Calculated properties

formula, case, method, C 2p character of the excess-electron orbital in the fragmented anion [%], Cr 3d character of the excess-electron orbital in the fragmented anion [%], O 2p character of the excess-electron orbital in the fragmented anion [%], contribution from outside the free atoms' occupied shells to the added electron's orbital in the fragmented anion [%], rms radius of the added electron's orbital after fragmentation of the anion [Å]
gaseous Cr(C2H4)(CO)5, name: pentacarbonyl(ethylene)chromium, ωB97M-V//ωB97X-D3(BJ), 40, 30, 19, 6, 2.0